We ran rev-vdW-DF2 on the (100) facet of CoSi, Co/Si-terminated, with adsorbed CH$_3$O (lateral cell area: 1.17 nm²) and found that its work function (6.0 per nm²) is 3.62 eV and its mean Bader charge per adsorbate (6.0 per nm²) is -0.78 e.

When an isolated 0.7 nm thick (110) slab of titanium aluminide (space group P4/mmm) (orientation relative to the four-atom cell axes, 5 atomic planes with aluminum as the outermost plane on each side) is calculated with PBEsol on rescaled r2SCAN geometries (remark: this method missed its lab check on elements' work functions), the work function is 4.09 eV.

When an isolated 1.86 nm thick (111) slab of copper (space group Fm-3m) (9-atomic-layer slab, ordered H adsorption on the top side at a coverage of 9 × 10¹⁴ atoms/cm²) is calculated with r2SCAN (remark: this method missed its lab check on elements' work functions), the work function (mean of the top and bottom faces) is 4.82 eV.

We ran PBEsol on rescaled r2SCAN geometries on an isolated 2.95 nm thick (110) slab of ruthenium aluminide (space group Pm-3m) (14-atomic-layer slab, ordered H adsorption on the top side at a coverage of 7.9 × 10¹⁴ atoms/cm²) (remark: this method missed its lab check on elements' work functions) and found that its work function (mean of the top and bottom faces) is 4.91 eV.

We ran rev-vdW-DF2 on N(CH$_3$)$_2$ adlayer on the Mo(111) surface (lateral cell area: 1.2 nm²) and found that its work function (0.8 per nm²) is 3.86 eV, its mean Bader charge per adsorbate (0.8 per nm²) is -0.59 e, its work function (1.7 per nm²) is 3.54 eV, its mean Bader charge per adsorbate (1.7 per nm²) is -0.60 e, its work function (2.5 per nm²) is 3.26 eV and its mean Bader charge per adsorbate (2.5 per nm²) is -0.61 e.

When initially clean Rh(111) after adsorption of 12.1 H atoms per nm² (A = 0.75 nm² per surface cell) is calculated with rev-vdW-DF2//r2SCAN+rVV10 (remark: its electronic state is in doubt; r2SCAN+rVV10 missed its lab check on level shifts; r2SCAN+rVV10's magnetism here may be an artefact), the work function is 5.42 eV and the change in work function from the unmodified surface is -0.02 eV.

When an isolated 1.78 nm thick (0001) slab of cobalt (space group P6$_3$/mmc) (9 ML thick) is calculated with PBEsol (remark: this method missed its lab check on elements' work functions), the work function is 5.11 eV.

When an unsupported nanowire of diameter 0.75 nm with its axis along [111], made of niobium metal (space group Im-3m) (7-atom repeat unit) is calculated with r2SCAN (remark: this method missed its lab check on elements' work functions; magnetic here, unlike the bulk, perhaps spuriously), the work function is 3.75 eV.

When an isolated 0.68 nm thick (110) slab of molybdenum disilicide (space group I4/mmm) (3-atomic-layer slab, ordered Cl adsorption on the top side at a coverage of 5.6 × 10¹⁴ atoms/cm²) is calculated with RPBE on rescaled r2SCAN geometries (remark: this method missed its lab check on elements' work functions), the work function (mean of the top and bottom faces) is 5.07 eV.

When a free-standing 1.29 nm thick (100) film of NiAl (space group Pm-3m) (9 atomic layers, both faces Al-terminated) is calculated with PBEsol on rescaled r2SCAN geometries (remark: this method missed its lab check on elements' work functions), the work function is 3.96 eV.

When Pt (111), bare (slab cell with a surface area of 1.67 nm²) is calculated with r2SCAN+rVV10, the work function is 5.81 eV.

When an adlayer of MeCp on Al/Sc-terminated Al3Sc(111) (lateral cell area: 1.16 nm²) is calculated with rev-vdW-DF2 (remark: the surface itself rearranges), the work function (3.4 per nm²) is 3.43 eV and the mean Bader charge per adsorbate (3.4 per nm²) is -0.78 e.

When an adlayer of N(CH3)2 on Si/Ti-terminated C54-TiSi2(131) (axes a < b < c) (1.11 nm² cell) is calculated with rev-vdW-DF2, the work function (3.6 per nm²) is 3.72 eV, the mean Bader charge per adsorbate (3.6 per nm²) is -0.53 e, the work function (4.5 per nm²) is 3.46 eV, the mean Bader charge per adsorbate (4.5 per nm²) is -0.59 e, the work function (5.4 per nm²) is 3.26 eV and the mean Bader charge per adsorbate (5.4 per nm²) is -0.62 e.

When adsorbed layer of W atoms on Si-terminated tetragonal WSi$_2$(112) (lateral cell area: 1.24 nm²) is calculated with rev-vdW-DF2 (remark: the surface itself rearranges; lies above a mixture of thinner and denser layers in rev-vdW-DF2; may be far too high, as forms that rebuild the surface were set aside), the work function (9.6 per nm²) is 4.69 eV and the mean Bader charge per adsorbate (9.6 per nm²) is 0.07 e.

When initially clean Pd(111) after adsorption of 7.6 H atoms per nm² (A = 0.79 nm² per surface cell) is calculated with RPBE//r2SCAN+rVV10 (remark: its electronic state is in doubt; r2SCAN+rVV10 missed its lab check on level shifts; r2SCAN+rVV10's magnetism here may be an artefact), the work function is 5.17 eV and the change in work function from the unmodified surface is 0.14 eV.

When an adlayer of CH3C on Si/Ti-terminated Ti5Si3(0001) (1.44 nm² cell) is calculated with rev-vdW-DF2, the work function (4.2 per nm²) is 3.51 eV and the mean Bader charge per adsorbate (4.2 per nm²) is -1.51 e.

When a coherent epitaxial Ru layer on the clean θ-TaN(0001) surface with Ta as the outermost substrate layer (1-ML overlayer) is calculated with r2SCAN+rVV10 (remark: the slab's magnetism may be an artefact), the work function is 4.26 eV, the shortest distance from the first layer to substrate Ta is 2.62 Å, the Bader charge per atom of the first layer is -0.58 e, the magnitude of the top layer's Hirshfeld spin moment per atom is 0.00 μB and the top layer's d-band centre relative to the Fermi level is -0.87 eV.

When one Mg atom on free-standing graphene with a divacancy whose 4 rim atoms are replaced by N and O in turn (where it lands, in a periodic sheet of 70 atoms) is calculated with r2SCAN+rVV10, the work function (on the atom's side) is 3.62 eV.

We ran r2SCAN+rVV10 on an Cd atom adsorbed on free-standing defective graphene with a tetravacancy, one C and its first-neighbour shell being absent (as adsorbed, periodic sheet model with 68 atoms) and found that its work function (on the atom's side) is 4.95 eV.

When an isolated 1.36 nm thick (110) slab of iridium (space group Fm-3m) (10 ML thick) is calculated with r2SCAN (remark: this method missed its lab check on elements' work functions), the work function is 4.97 eV.

When Ta on Au(100) in pseudomorphic registry (2 ML film) is calculated with r2SCAN+rVV10, the work function is 4.99 eV, the shortest distance from the first layer to substrate Au is 2.88 Å, the Bader charge per atom of the first layer is 0.64 e, the magnitude of the top layer's Hirshfeld spin moment per atom is 0.00 μB and the top layer's d-band centre relative to the Fermi level is 1.00 eV.

When an Ir atom adsorbed on free-standing defective graphene with a tetravacancy, one C and its first-neighbour shell being absent (as adsorbed, periodic sheet model with 68 atoms) is calculated with r2SCAN+rVV10, the work function (on the atom's side) is 4.87 eV.

When cyclopentadienyl adsorbates on ruthenium (0001) (lateral cell area: 1.59 nm²) is calculated with rev-vdW-DF2, the work function (2.5 per nm²) is 3.75 eV, the mean Bader charge per adsorbate (2.5 per nm²) is -0.45 e, the work function (3.1 per nm²) is 3.62 eV, the mean Bader charge per adsorbate (3.1 per nm²) is -0.48 e, the work function (4.4 per nm²) is 4.04 eV and the mean Bader charge per adsorbate (4.4 per nm²) is -0.42 e.

We ran r2SCAN+rVV10 on pseudomorphic Nb on bare MgO(100) (1 monolayer) and found that its work function is 4.60 eV, its shortest distance from the first layer to substrate O is 2.23 Å, its Bader charge per atom of the first layer is -0.05 e, its magnitude of the top layer's Hirshfeld spin moment per atom is 0.49 μB and its top layer's d-band centre relative to the Fermi level is 0.64 eV.